Computed values

| crystal | symmetry | system | method | bulk elastic modulus [GPa] |
|---|---|---|---|---|
| Ga<sub>4</sub>SbPAs<sub>2</sub> | Pm | m/n superlattice, m = 1, n = 1 | PET-OMat-S (machine-learned potential) | 57 |